r2SCAN+U gives cesium vanadium fluoride (CsV$_{2}$F$_{6}$) (Imma) a maximum spin polarization of the current over all directions of 0.0 %, a maximum altermagnetic splitting ΔE$_{max}$ of 0.00 eV, a mean altermagnetic spin-splitting energy ⟨ΔE⟩ of 0.000 eV and a stabilization energy of the best altermagnetic state over the best non-altermagnetic state of -32.7 meV per magnetic atom.